formula, space group, method, remark, top zone-centre optical mode [cm⁻¹]
GdIrSi3, I4mm, DFT-r2SCAN, without LO-TO splitting, 416
PdMg5, P4/mmm, DFT-PBEsol, without LO-TO splitting, 274